Computed values

| Compound | Space group | System | Method | Remark | Result |
|---|---|---|---|---|---|
| tilasite (CaMgAsO$_4$F) | - | Li$_{\mathrm{Mg}}$ | r2SCAN with HSE06 band edges | - | transition level above valence band (0/-1) 1.83 eV; transition level below conduction band (0/-1) 4.48 eV |
| Sc$_2$SeS$_2$ | Immm, no. 71 | (103) surface, S termination above Sc$_2$Se | r2SCAN | - | outer atoms move out from slab middle (S) 0.29 Å |
| VO$_2$(R) | - | (110) surface, O termination above V$_2$O$_2$ | r2SCAN | - | outer atoms move out from slab middle (O) 0.10 Å |
| Ta$_3$GdO$_9$ | C2/m, no. 12 | (100) surface, 2 Ta termination above O | r2SCAN | - | moment within spheres of topmost atoms (Gd) 6.87 μB |
| TmNaS$_2$ | R$\bar{3}$m, no. 166 | (10$\bar{1}$1) surface, a half layer of Na termination above S, from the bulk band edges | r2SCAN | 4f levels left out | ionization energy 5.39 eV |
| Ni$_2$AsSe$_2$ | P6$_3$/mmc, no. 194 | - | r2SCAN+rVV10 | - | layer strain when freed -0.8 %; layer spacing in the crystal 7.45 Å; shortest contact between layers 3.38 Å |
| ordered ZnTe$_{0.5}$Se$_{0.5}$ | R3m, no. 160 | V$_{\mathrm{Se}}$, in the growth that favours it most | r2SCAN+rVV10 with HSE06 band edges | - | formation energy with Fermi level in mid gap 2.09 eV |
| ordered MgTe$_{0.25}$Se$_{0.75}$ | R3m, no. 160 | Mg$_{\mathrm{i}}$, in the growth that favours it most | r2SCAN+rVV10 with HSE06 band edges | further charges may be stable | formation energy with Fermi level at valence band top (charge +2) -1.78 eV |
| cubic double perovskite OsBa$_2$NaO$_6$ | - | (100) surface, a half layer of O termination above NaOsO$_4$ | r2SCAN | - | work function 5.55 eV |
| SnZnSbAs | Cc, no. 9 | Nb$_{\mathrm{Sn}}$ | r2SCAN+rVV10 with HSE06 band edges | - | unpaired electrons (charge 0) 1; unpaired electrons (charge -1) 2 |
| rhombohedral Ca$_3$SiO$_5$ | - | V$_{\mathrm{O}}$, site 3a at 0 0 0.94 | r2SCAN with HSE06 band edges | further charges may be stable; The perfect crystal gains by a distortion that a defect or a carrier set off in another calculation, so it is probably unstable at 0 K, and these numbers are for the undistorted form | unpaired electrons (charge +2) 0.00; unpaired electrons (charge +1) 1; unpaired electrons (charge 0) 0.00 |
| Ti$_2$CN | P4/mmm, no. 123 | (001) surface, TiN termination above TiC and, on the other side, TiC termination above TiN | r2SCAN | - | mean surface energy 1.58 J/m²; mean tensile surface stress averaged over directions 3.4 N/m |
| ThK$_2$SeS$_2$ | C2/m, no. 12 | Pr$_{\mathrm{Th}}$ | r2SCAN+rVV10 with HSE06 band edges | 4f levels left out | transition level above valence band (0/-1) 0.90 eV; transition level below conduction band (0/-1) 2.76 eV |
| tetragonal LaOF | - | V$_{\mathrm{O}}$ | r2SCAN with HSE06 band edges | further charges may be stable | transition level above valence band (+2/+1) 3.56 eV; transition level below conduction band (+2/+1) 2.80 eV; transition level above valence band (+1/0) 4.71 eV; transition level below conduction band (+1/0) 1.65 eV; transition level above valence band (0/-1) 5.47 eV; transition level below conduction band (0/-1) 0.89 eV |
| β-AlGaO$_3$ | - | H$_{\mathrm{i}}$ | r2SCAN with HSE06 band edges | further charges may be stable | transition level above valence band (+1/-1) 4.22 eV; transition level below conduction band (+1/-1) 0.91 eV |
| witherite (BaCO3) | Pnma | neutral Ba vacancy, Ba-rich | r2SCAN | - | defect formation energy 10.65 eV |